Computed values

Within HISS, an osmium-on-silicon substitution in α-quartz SiO2 (total magnetic moment 3 μB for q = -1 and 2 μB for q = -2, metastable configuration at q = -1) is found to have a total mass-weighted distortion ΔQ (-1/-2) of 5.95 amu^½ Å and a maximum ionic displacement between the -1 and -2 charge states of 0.49 Å.
Within r2SCAN ΔSCF on r2SCAN+rVV10 geometries, an N atom (in C8H24N4Ta; bonded to 2 C and Ta, and to Al of the surface; one of 2 alike) of reacted Ta(NMe2)5 (split into C8H24N4Ta (on Al and O) and C2H6N (on Al)) on clean (0001) face of Al2O3 in the alpha phase (θ = 0.73 nm⁻²) (remark: not checked against measurements; other products may be lower) is found to have a core-level N 1s binding-energy shift (relative to N bonded to 2 C and Ta in gaseous Ta(NMe2)5, the mean over its unlike such atoms) of 1.45 eV, an initial-state part of the N 1s shift (relative to N bonded to 2 C and Ta in gaseous Ta(NMe2)5, the mean over its unlike such atoms) of 2.06 eV and a final-state (screening) part of the N 1s shift (relative to N bonded to 2 C and Ta in gaseous Ta(NMe2)5, the mean over its unlike such atoms) of -0.61 eV.